When Ca2IrPt3 (R-3m) is calculated with PET-OMat-S (machine-learned potential) (remark: without LO-TO splitting), the highest zone-center phonon is 216 cm⁻¹.
We ran r²SCAN on half-Heusler TaFeSb ((111) plane strained biaxially by +2.4%, remaining dimensions unchanged) and found that its mean distance to the nearest neighbour is 2.562 Å, its shortest distance from Fe to its first shell of neighbours is 2.552 Å and its longest distance from Fe to its first shell of neighbours is 2.620 Å.
We ran r²SCAN on MgGa2S2Te2 (C2) and found that its volume is 27 Å³ per atom.
When TaAuPtPd (I-4m2) is calculated with r²SCAN, the phonon-limited resistivity at 300 K is 45 μΩ cm.